Computed values

compound; symmetry; system; functional; result
Nb2RuC; P63/mmc; -; DFT (PBEsol); DOS near E_F (about ±0.2 eV) 0.641 states/eV per atom
Pt1 Si1 V1; F-43m; -; DFT (PBEsol); "DOS near E_F (about ±0.2 eV) 0.812 states/eV per atom; Fermi velocity averaged over the Fermi surface 1.681 10⁵ m/s; near-E_F spin polarization 95.56 %; largest single-site spin moment (m_max) 0.977 μ_B"
In2GaNAs2; Imm2; -; DFT-LDA; DOS near E_F (about ±0.2 eV) 0.105 states/eV per atom
ordered W₀.₅Mo₀.₅; Pmm2; +2.4% strain applied along the [010] axis; r2SCAN meta-GGA; DOS near E_F (about ±0.2 eV) 0.470 states/eV per atom
Ni1 Ru1; R-3m; +3% equibiaxial strain in (0001), other strain components zero; DFT (PBEsol); "DOS near E_F (about ±0.2 eV) 1.454 states/eV per atom; Fermi velocity averaged over the Fermi surface 3.486 10⁵ m/s; total energy per atom referenced to zero strain 42.93 meV/atom; mean in-plane stress (negative in compression) 17.83 GPa"
As1 F1 In2; P4/nmm; -; DFT (PBEsol); DOS near E_F (about ±0.2 eV) 0.307 states/eV per atom
B1 La1 Rh3; Pm-3m; +0.75% strain applied along the [001] axis; DFT (PBEsol); "DOS near E_F (about ±0.2 eV) 0.719 states/eV per atom; total energy per atom referenced to zero strain 0.688 meV/atom; uniaxial normal stress (compression negative) 1.923 GPa"
alpha-Zr; P63/mmc; -; DFT (PBEsol); "DOS near E_F (about ±0.2 eV) 1.021 states/eV per atom; Fermi velocity averaged over the Fermi surface 3.342 10⁵ m/s; direction-averaged Drude plasma frequency 4.139 eV; ω_p (basal plane) 3.954 eV; c-axis unscreened plasma energy 4.487 eV; (ρλ)_avg over directions 12.52 10⁻¹⁶ Ω m²"